{"formula": "amorphous InGaZnO4 of low density (5.53 g/cm³)", "case": "9 O atoms (those within 4 Å of the defect) at an O vacancy (charge +2; the missing O was bonded to 1 In and 2 Ga; nearest metals In at 2.1 Å, Ga at 2.6 Å, Ga at 2.6 Å, In at 3.3 Å and Zn at 3.4 Å)", "xc": "r2SCAN", "remark": "not checked against measurements; a learned potential made the glass; without the cell's charged background, about 0.2 eV higher per unit of positive charge", "average initial-state O 1s core-level binding energy shift relative to the same atoms in the defect-free structure [eV]": 0.11}